compound & space group & system & functional & remark & result \\
\hline
α-cristobalite SiO2(101) with 4.9 single silanols per nm² & - & band of the Si-O stretch of OH bonded to Hf and Si (one mode per cell) at the reacting site after the step O-H* + Hf(OEt)4 → O-Hf(OEt)3* + EtOH, 1.6 nm² cell & DFT (PBEsol) & such values missed their lab check in r2SCAN+rVV10; the product may have lower forms & band position (harmonic approximation) 869 cm-1 \\
antimony telluride (Sb₂Te₃) & - & primary knock-on antimony atom, tetradymite structure, 6-fold coordinated by Te, 140-atom supercell at 0 K, r2SCAN+rVV10 lattice constants, recoil ~3° from [0001] and 53° from a bond direction, impact parameter 2.2 Å with the Te atom 4.8 Å ahead & r2SCAN molecular dynamics & not checked against measurements & excess energy of the relaxed damaged cell over the undamaged cell following a recoil of 4.38 eV 1.10 eV; excess energy of the relaxed damaged cell over the undamaged cell following a recoil of 4.8 eV 1.10 eV; excess energy of the relaxed damaged cell over the undamaged cell following a recoil of 5.76 eV 1.10 eV; excess energy of the relaxed damaged cell over the undamaged cell following a recoil of 6.91 eV 1.10 eV \\
hydroxylated In₂O₃ (bixbyite) (111), 3.4 bridging OH/nm^2 & - & reaction O-SnMe3* + H2O → O-SnMe2(OH)* + CH4 (co-reactant's ligand exchange; following O-H* + SnMe4 → O-SnMe3* + CH4; the grafted Sn is bonded to one O of the surface), 1.78 nm² surface cell & rev-vdW-DF2//r2SCAN+rVV10 & r2SCAN+rVV10 missed its lab check on barriers; a higher saddle may lie on the way; the barrier may be largely the molecule's release from another site & Ea from the adsorbed state 1.61 eV; transition state energy with respect to the isolated reactants 0.71 eV; barrier for the back reaction of the adsorbed products 1.63 eV \\
Re_4 cluster on β-Si₃N₄(101̄0) with 4.5 NH₂ and 4.5 NH groups per nm² & - & lowest-energy structure found, unreacted with the surface & DFT (PBEsol) & the same calculation in r2SCAN+rVV10 missed its lab check; may include a change of the surface itself; rests on an intact structure that is metastable against reacting with the surface; the program warned about an electronic state & E_(N−1) + E1 − EN (adsorbed clusters and isolated adatom) 6.31 eV \\
monoclinic zirconia & P2₁/c, no. 14 & F–Sr complex (F_{O}–Sr_{Zr}), charge -1, on the O site with 3 Zr at 2.05 to 2.16 Å, atom: O with 2 Zr at 1.95 to 2.05 Å and 1 Sr at 2.28 Å, 2.3 Å from the defect & HSE06 ΔSCF on r2SCAN geometries & such values missed their lab check & oxygen 1s core-electron binding energy minus its value at the same site in the defect-free lattice -0.62 eV; O 1s core-level binding energy shift relative to the average over O sites in the perfect crystal -0.87 eV \\
reaction MoH2Cp2* → MoHCp2* + H* on Mo(321) precovered with 10.8 O per nm² & - & surface cell area 1.67 nm² & optB88-vdW//rev-vdW-DF2 & the same calculation in rev-vdW-DF2 missed its lab check on clean surfaces' barriers; an adsorbate's ring lies on the surface, and has nearly left its metal; an adsorbed state may be short-lived; it may split as it lands; no saddle, as the path falls straight to the products & proposed-path barrier height above the adsorbed initial state 0.02 eV \\
iridium monosilicide (IrSi) & Pnma, no. 62 & suspended (001)-oriented film, 1.26 nm in thickness,, 16-atomic-layer slab, both surfaces Si-terminated, unrelaxed spacing of 0.89 Å to the subsurface Ir layer, T = 300 K, transport along [010] & PBEsol + non-self-consistent spin-orbit coupling on rescaled r2SCAN geometries & not checked against measurements & ballistic Landauer conductance per width 10.8 G₀/nm; ballistic Landauer conductance per cross-sectional area G/A 0.667 ×10¹⁵ S/m²; specific ballistic conductance (G/A) divided by its bulk value 0.981; conductivity normalised by its bulk value at the same constant τ 0.770 \\
beta-Ga2O3 & C2/m & N on O's site next to a vacancy of Ga, on the Ga site with 4 O neighbours at a mean 1.84 Å and the O site with 3 Ga neighbours at a mean 1.87 Å, net spin 0 μB at charge +2 and 1 μB at charge +1 & HSE06 + one-dimensional multiphonon theory & one charge is never the lowest (negative U); the same atoms are lower as another defect; it has rearranged away from the named sites; the host also self-traps holes; the repulsion is overstated; depends on where the coupling is taken; such values missed their lab check badly, and real capture can be far faster & σp (direct multiphonon, 300 K, q = +1) 3.2e-22 cm²; σp (direct multiphonon, 150 K, q = +1) 4.2e-24 cm²; σp (direct multiphonon, 450 K, q = +1) 3.6e-21 cm²; hole capture coefficient Cp at room temperature by direct multiphonon capture, initial charge state +1 1.9e-15 cm³/s; thermal activation energy of σp near 300 K, hole capture by the defect in charge state +1 0.16 eV \\
heavily beryllium-doped 3C-SiC (F-43m, doping concentration 1.5×10²¹ cm⁻³, 3.12% Si-site substitution) & - & ordered neutral dopants, r2SCAN lattice parameters of the pristine host, site symmetry 3m, spin-orbit coupling neglected & LAK on r2SCAN geometries & the same calculation in HSE06 missed its lab check; another form is close in energy, and other methods may prefer it; the band is ill-defined at some k-points & optical effective mass of the valence-band holes 0.746 m₀; unscreened free-carrier plasma energy 1.67 eV \\
single Y adatom on the Au(111) surface & - & - & transition-state theory on r2SCAN+rVV10 & this method missed its lab check on barriers; only a scale, as the barrier is under 3 kT & single-path hopping rate in the most favorable direction at 25 °C 1.7e+11 s⁻¹; single-path hopping rate in the most favorable direction at 100 °C 3e+11 s⁻¹; single-path hopping rate in the most favorable direction at 250 °C 5.6e+11 s⁻¹; single-path hopping rate in the most favorable direction at 400 °C 8e+11 s⁻¹ \\
Ge(111) with a full layer of H, one on each top Ge atom & - & etch step (*Ge)3Ge(OCH3) + HF(g) → (*Ge)2GeF(OCH3) + *GeH (HF breaking the Ge-Ge back bond), 1.25 nm² surface cell & transition-state theory on HSE06-D3(BJ)//r2SCAN+rVV10 & r2SCAN+rVV10 missed its lab check on barriers & lg(r/s⁻¹) per free surface site at 25 °C, starting from the gas at a pressure of 1 Torr -26.3; lg(r/s⁻¹) per free surface site at 250 °C, starting from the gas at a pressure of 1 Torr -13.7; lg(r/s⁻¹) per free surface site at 600 °C, starting from the gas at a pressure of 1 Torr -6.8; log10 of the kinetic constant in s⁻¹ for the adsorbed molecule passing over the barrier at 25 °C -25.3; log10 of the kinetic constant in s⁻¹ for the adsorbed molecule passing over the barrier at 250 °C -9.0; log10 of the kinetic constant in s⁻¹ for the adsorbed molecule passing over the barrier at 600 °C -0.3 \\
short-circuited Pt(111)/wurtzite AlN(0001)/Pt(111) capacitor & - & 8 cation planes thick, fcc Pt strained to fit the film, single domain, with 1/3 F added for each outermost cation at its top interface, polarized away from the top interface & LDA on r2SCAN+rVV10 geometries & not checked against measurements; an interface reacted & out-of-plane electric field Ez inside the film (negative if antiparallel to P) 2.4 MV/cm \\
Si(100)-(2×1), with one H on each dimer atom & - & band of the symmetric Si-C stretch of CH3 bonded to Si (mixed with the bend of SiH bonded to three Si; one mode per cell) at the reacting site after the step Si-H* + SiMe3Cl → Si-SiMe3* + HCl, 1.2 nm² cell & DFT (PBEsol) & the product may have lower forms & average interatomic distance in the bonds that stretch 1.877 Å \\
barium and molybdenum co-doped ZrO₂, antipolar orthorhombic phase (Pbca), at 6.25% and 6.25% of cation sites, respectively & - & fully relaxed Zr₂₈Ba₂Mo₂O₆₄ supercell, one special quasi-random structure & r2SCAN+rVV10 & - & effective number of nearest neighbors of Ba 7.1; mean bond length at Ba sites 2.512 Å; effective number of nearest neighbors of Zr 6.6; mean bond length at Zr sites 2.149 Å; effective number of nearest neighbors of Mo 6.3; mean bond length at Mo sites 1.972 Å \\
gaseous Nb(SH)4 & - & name: tetrakis(sulfanyl)niobium & G0W0@ωB97X-D3(BJ)//ωB97X-D3(BJ) & not checked against measurements & ionisation energy of occupied level 7, counted from the highest, degenerate levels grouped 11.3 eV; ionisation energy of occupied level 8, counted from the highest, degenerate levels grouped 11.5 eV; ionisation energy of occupied level 9, counted from the highest, degenerate levels grouped 14.0 eV; ionisation energy of occupied level 10, counted from the highest, degenerate levels grouped 14.3 eV; ionisation energy of occupied level 11, counted from the highest, degenerate levels grouped 14.6 eV; ionisation energy of occupied level 12, counted from the highest, degenerate levels grouped 22.1 eV \\
Hf-for-Ru substitution in amorphous Ru₈₀P₂₀ & - & arithmetic mean over sites & RPBE on r2SCAN geometries & not checked against measurements; a learned potential made the glass; other atoms move most in some hops; some hops end in hardly any well; sites were chosen for an easy hop of the host's atom & barrier to jump into a neighbouring Ru vacancy 0.50 eV \\